First-principles data

formula	symmetry	method	transverse speed of sound in a polycrystal [km/s]	elastic Debye temperature [K]
Ag6AsCa6P4Sb	No. 174	GGA-PBEsol	2.782	337.8